CsRbBa2Br6 (Immm); DFT-r2SCAN; net magnetic moment: 0.00 μB per atom
Mn₃RhC (P4̄m2, No. 115); DFT-PBE; net magnetic moment: 0.00 μB per atom
KTi₂F₇ (C2/c, No. 15); r²SCAN+U; net magnetic moment: 0.20 μB per atom
K₂CrSe₂ (Cmcm, No. 63); DFT-PBE; net magnetic moment: 0.00 μB per atom
LaTe₃ (lanthanum tritelluride) (Pm3̄m, No. 221); DFT-PBE; net magnetic moment: 0.00 μB per atom
CsRb₂OCl (I4/mcm, No. 140); DFT-PBEsol; net magnetic moment: 0.00 μB per atom
Hf₄CoP (P321, No. 150); DFT-r2SCAN; net magnetic moment: 0.00 μB per atom
MnCN₂ (manganese carbodiimide) (R3̄m, No. 166); DFT-r2SCAN; net magnetic moment: 0.00 μB per atom